barium indium telluride BaIn2Te4 [I422] by r²SCAN+rVV10 and r²SCAN -> mean longitudinal polar phonon 17 meV
double perovskite Ba2InO6Sb, mobile electrons by HSE06 with spin–orbit coupling -> Seebeck coefficient at 900 K (doping 1e+18 per cm³) -443 μV/K, Seebeck coefficient at 900 K (doping 1e+19 per cm³) -250 μV/K, Seebeck coefficient at 900 K (doping 1e+20 per cm³) -92 μV/K